DFT results

HSE06 run on zinc-blende GaAs, arsenic on the gallium site next to tin on the gallium site, charge 0, spin 1/2, about Cs symmetry, nucleus: Sn with 4 As at 2.57 to 2.61 Å, part of the defect, 4.87 Å from the atom with the most spin (remark: rough, as it's sensitive to the k-mesh; the isotropic part lacks core polarization) finished: principal ¹¹⁹Sn hyperfine value (smallest in size) = -0.64 MHz, principal ¹¹⁹Sn hyperfine value (middle in size) = 6.17 MHz, principal ¹¹⁹Sn hyperfine value (largest in size) = 7.92 MHz
HSE06 run on rutile SnO2 (P42/mnm), Sc on Sn's site, charge 0, spin 1/2, about Cs symmetry, nucleus: Sn with 6 O at 2.01 to 2.18 Å, 2.18 Å from the atom with the most spin (remark: the isotropic part lacks core polarization) finished: principal ¹¹⁹Sn hyperfine value (smallest in size) = 92.0 MHz, principal ¹¹⁹Sn hyperfine value (middle in size) = 98.0 MHz, principal ¹¹⁹Sn hyperfine value (largest in size) = 112 MHz
HSE06 run on HfSiO₄ (I4₁/amd, No. 141), tin on the hafnium site, charge -1, spin 1/2, about D2d symmetry, nucleus: Sn with 8 O at 2.20 to 2.40 Å, part of the defect and with the most spin (remark: this charge is never the stable one; the isotropic part lacks core polarization) finished: principal ¹¹⁹Sn hyperfine value (smallest in size) = -32784 MHz, principal ¹¹⁹Sn hyperfine value (middle in size) = -32784 MHz, principal ¹¹⁹Sn hyperfine value (largest in size) = -32805 MHz